Calculated properties

[DFT (r2SCAN)] Al at the Σ27 (115)[1-10] symmetric tilt grain boundary in fcc Cu, taking the place of copper atoms, 1.0 solute atoms per square nanometre (remark: may depend on the cell's size): shortest Al-Cu distance = 2.54 Å, Bader charge of the Al solute = 1.55 e, expansion normal to the boundary, relative to the clean one = 0.01 Å